{"compound": "KCl3", "space_group": "No. 60", "method": "r2SCAN+rVV10", "cell volume per atom [Å³/atom]": 28}